Computed values

| formula | space group | case | method | remark | result |
|---|---|---|---|---|---|
| 4H-SiC | - | defect pair of arsenic on the silicon site and silicon on the carbon site (AsSi–SiC), 4H polytype, charge 0, spin 1/2, on the hexagonal site of C and the quasi-cubic site of Si, about Cs symmetry, nucleus: Si with 3 Si at 2.16 to 2.18 Å and 1 As at 2.21 Å, part of the defect, 2.21 Å from the atom with the most spin | HSE06 | this charge is never the stable one | net spin on the atom (in its Voronoi cell) 0.000 electrons; net s spin on the atom (in its PAW sphere) 0.003 electrons; net p spin on the atom (in its PAW sphere) -0.001 electrons |
| monoclinic HfO2 | P2_1/c | tellurium on the oxygen site (TeO), charge +1, spin 1/2, on the O site with 3 Hf at a mean 2.08 Å, about C1 symmetry, nucleus: Hf with 6 O at 2.02 to 2.26 Å and 1 Te at 2.93 Å, 2.93 Å from the atom with the most spin | HSE06 | this charge is never the stable one | net spin on the atom (in its Voronoi cell) 0.024 electrons; net p spin on the atom (in its PAW sphere) 0.001 electrons; net d spin on the atom (in its PAW sphere) 0.013 electrons |
| alpha-Al2O3 | R-3c | tantalum on the aluminum site (TaAl), charge 0, spin 1, about C3 symmetry, nucleus: Al with 6 O at 1.84 to 1.98 Å, 3.57 Å from the atom with the most spin, mean of 3 alike | r²SCAN on HSE06 geometries | - | net spin on the atom (in its Voronoi cell) 0.004 electrons |
| zinc-blende GaP | F-43m | Te on P's site next to a vacancy of Ga, charge +1, spin 3/2, about C3v symmetry, nucleus: P with 4 Ga at 2.36 to 2.37 Å, 3.79 Å from the atom with the most spin, mean of 3 alike | HSE06 | the ground state is unsure | net spin on the atom (in its Voronoi cell) 0.048 electrons; net s spin on the atom (in its PAW sphere) 0.003 electrons; net p spin on the atom (in its PAW sphere) 0.028 electrons |
| hexagonal La2O3 | - | cobalt on the lanthanum site (CoLa), charge +3, spin 5/2, about Cs symmetry, nucleus: La with 7 O at 2.35 to 2.69 Å, 3.97 Å from the atom with the most spin, mean of 2 alike | DD-PBE0 on HSE06 geometries | a lower, rearranged state exists | net spin on the atom (in its Voronoi cell) 0.004 electrons |
| Si | - | defect pair of substitutional tin and substitutional tellurium (SnSi–TeSi), charge +1, spin 1/2, about C3v symmetry, nucleus: Si with 4 Si at 2.35 to 2.36 Å, 4.47 Å from the atom with the most spin, mean of 3 alike | r²SCAN on HSE06 geometries | probably depends on the cell's size | net spin on the atom (in its Voronoi cell) 0.002 electrons |
| cubic Y2O3 | Ia-3 | N on O's site next to a vacancy of Y, charge -1, spin 1/2, on the Y site with 6 O at a mean 2.28 Å, about C1 symmetry, nucleus: Y with 6 O at 2.24 to 2.33 Å, 5.0 Å from the atom with the most spin | r²SCAN on HSE06 geometries | this charge is never the stable one | net spin on the atom (in its Voronoi cell) 0.001 electrons |
| zinc-blende InP | F-43m | Ga on P's site, charge +3, spin 1/2, about Cs symmetry, nucleus: P with 4 In at 2.54 to 2.56 Å, 7.23 Å from the atom with the most spin, mean of 2 alike | DD-PBE0 on HSE06 geometries | this charge is never the stable one | net spin on the atom (in its Voronoi cell) 0.018 electrons |
| Ge | - | substitutional chromium (CrGe), at the measured lattice, charge 0, spin 1, about Td symmetry, nucleus: Ge with 3 Ge at 2.45 Å and 1 Cr at 2.48 Å, 2.48 Å from the atom with the most spin, mean of 4 alike | PBEsol on HSE06 geometries | may be spin-contaminated | net spin on the atom (in its Voronoi cell) -0.087 electrons |
| wurtzite AlN | P63mc | Ta on Al's site, charge +1, spin 1/2, about Cs symmetry, nucleus: Al with 4 N at 1.87 to 1.91 Å, 3.03 Å from the atom with the most spin | HSE06 | - | net spin on the atom (in its Voronoi cell) 0.011 electrons; net s spin on the atom (in its PAW sphere) 0.004 electrons; net p spin on the atom (in its PAW sphere) 0.001 electrons; net d spin on the atom (in its PAW sphere) 0.003 electrons |
| HfZrO4 | Pc | Sc on Hf's site next to Sc on Hf's site, polar orthorhombic phase, Hf and Zr in alternate (001) planes, charge -1, spin 1/2, about C1 symmetry, nucleus: Sc with 7 O at 2.11 to 2.31 Å, part of the defect, 2.15 Å from the atom with the most spin | HSE06 | this charge is never the stable one | net spin on the atom (in its Voronoi cell) -0.011 electrons; net s spin on the atom (in its PAW sphere) -0.002 electrons; net p spin on the atom (in its PAW sphere) -0.003 electrons; net d spin on the atom (in its PAW sphere) -0.011 electrons |
| bixbyite In2O3 | - | vanadium on the indium site, charge +1, spin 1/2, on the In site with 6 O at a mean 2.19 Å, about C2 symmetry, nucleus: V with 6 O at 1.88 to 2.19 Å, part of the defect and with the most spin | PBEsol on HSE06 geometries | - | net spin on the atom (in its Voronoi cell) 0.838 electrons |
| tetragonal HfSiO4 | I4_1/amd | defect pair of fluorine on the oxygen site and silicon on the hafnium site (FO–SiHf), charge +2, spin 1/2, about C1 symmetry, nucleus: Si with 5 O at 1.69 to 1.93 Å and 1 Si at 2.52 Å, part of the defect, 3.15 Å from the atom with the most spin | DD-PBE0 on HSE06 geometries | - | net spin on the atom (in its Voronoi cell) -0.002 electrons |
| monoclinic ZrO2 | - | osmium on the zirconium site (OsZr), charge +2, spin 1, about C1 symmetry, nucleus: Zr with 7 O at 2.04 to 2.27 Å, 3.46 Å from the atom with the most spin | DD-PBE0 on HSE06 geometries | - | net spin on the atom (in its Voronoi cell) 0.004 electrons |
| α-quartz SiO2 | P3221 | Ga on Si's site next to Ge on Si's site, charge 0, spin 1/2, about C1 symmetry, nucleus: Si with 4 O at 1.59 to 1.62 Å, 3.52 Å from the atom with the most spin | DD-PBE0 on HSE06 geometries | HSE06, which gave the structure, may spread the hole too far | net spin on the atom (in its Voronoi cell) 0.000 electrons |
| C | Fd-3m | Zn on C's site, charge -1, spin 1/2, about C3v symmetry, nucleus: C with 4 C at 1.53 to 1.55 Å, 2.35 Å from the atom with the most spin, mean of 3 alike | r²SCAN on HSE06 geometries | - | net spin on the atom (in its Voronoi cell) 0.036 electrons |